First-principles data

Within GGA-PBEsol, GaAl3BSb5 [R3m] is found to have a cell volume per atom of 26.8 Å³ per atom. Within r²SCAN, KNaSrSn [F-43m] is found to have a ρ of 3.349 g/cm³, a mean nearest-neighbour distance of 3.510 Å, an a-axis lattice constant of 8.105 Å and an average nearest-neighbor distance at the 8-coordinate Sr site of 3.510 Å. Within r²SCAN, ordered Cd0.5Hg0.5Te [P3m1] is found to have a cell volume per atom of 35.4 Å³ per atom. Li3In [Fm-3m] (at 3 GPa) was studied in HSEsol, where its cell volume per atom equals 16.3 Å³ per atom. ordered Hf0.5Zr0.5SiO4 [I-4] was studied in AM05, where its calculated lowest direct band-gap energy E_dir equals 4.460 eV. ordered AgGaS1.5Te0.5 [C2] was studied in GGA-PBEsol, where its cell volume per atom equals 22.9 Å³ per atom. ordered Mg0.5Zn0.5I1.5Br0.5 [P1] was studied in r²SCAN+D3(BJ), where its ΔHf equals -1.23 eV/atom. Within PET-OMat-S (machine-learned potential), Ti6Mn4FeRu [I4/mmm] is found to have a ΔHf of -0.39 eV/atom.